Calculated properties

FeMg4O5 in P-1 by r2SCAN+U => shortest Mg–O distance 2.08 Å, shortest Fe–O distance 2.11 Å
Bi2Eu2KRb in P4mm by r2SCAN+rVV10 => mean Bader atomic volume of rubidium 35.3 Å3, mean Bader atomic volume of potassium 28.6 Å3, mean Bader atomic volume of europium 26.9 Å3, mean Bader atomic volume of bismuth 71.9 Å3